Calculated properties

crystal, method, remark, result
P-3m1 HfS2(0001) on Cmc21 Ag2GeS3(100), r2SCAN+rVV10, -, work of separation per unit area 0.256 J/m2; minimum atom–atom distance between film and substrate 3.27 Å; interface dipole potential -0.188 eV
Fm-3m Pt(111) on Pm-3n Nb3Sn(111), r2SCAN+rVV10, -, work of separation per unit area 4.91 J/m2; minimum atom–atom distance between film and substrate 2.57 Å; ΔΦ (Pt relative to Nb3Sn) 2.07 eV
Pd2Si(11-21) (P-62m)/Mg2PN3(100) (Cmc21) interface, r2SCAN+rVV10, this method failed a lab check: work of separation, work of separation per unit area 1.59 J/m2
Pt(110) (Fm-3m)/La2O3(110) (Ia-3) interface, r2SCAN+rVV10, this method failed a lab check: work of separation, work of separation per unit area 1.99 J/m2
"BaMg2P2(0001) (P-3m1)/Ca4As2O(001) (I4/mmm) interface, fit 2", r2SCAN+rVV10, -, work of separation per unit area 0.861 J/m2; minimum atom–atom distance between film and substrate 2.69 Å; interface dipole potential 0.502 eV
"Fm-3m RbBr(110) on Fd-3m Ge(110), fit 2", r2SCAN+rVV10, -, work of separation per unit area 0.364 J/m2; minimum atom–atom distance between film and substrate 2.63 Å; interface dipole potential -1.80 eV
"NbAs2(20-1) (C2/m)/TaAs2(20-1) (C2/m) interface, fit 3", r2SCAN+rVV10, -, work of separation per unit area 2.23 J/m2; minimum atom–atom distance between film and substrate 2.49 Å; ΔΦ (NbAs2 relative to TaAs2) 0.0286 eV
NaCl(100) (Fm-3m)/BaMoO4(001) (I41/a) interface, r2SCAN+rVV10, -, work of separation per unit area 0.597 J/m2; minimum atom–atom distance between film and substrate 2.30 Å; interface dipole potential -0.281 eV
Al2O3(100) (C2/m)/Si(110) (Fd-3m) interface, r2SCAN+rVV10, -, work of separation per unit area 0.318 J/m2; minimum atom–atom distance between film and substrate 2.99 Å; interface dipole potential 0.188 eV
W(100) (Im-3m)/BiVO4(010) (C2/c) interface, r2SCAN+rVV10, this method failed a lab check: work of separation, work of separation per unit area 2.97 J/m2
"GeSe(100) (Pnma)/Si(100) (Fd-3m) interface, fit 3", r2SCAN+rVV10, -, work of separation per unit area 1.01 J/m2; minimum atom–atom distance between film and substrate 2.34 Å; interface dipole potential -0.390 eV
"CaF2(110) (Fm-3m)/ThO2(110) (Fm-3m) interface, fit 2", r2SCAN+rVV10, -, work of separation per unit area 2.17 J/m2; minimum atom–atom distance between film and substrate 2.37 Å; interface dipole potential 0.257 eV